Within DFT (r2SCAN), pyrite-type palladium diantimonide (remark: without LO-TO splitting) is found to have a highest phonon wavenumber at q = 0 (without LO–TO splitting) of 189 cm^-1.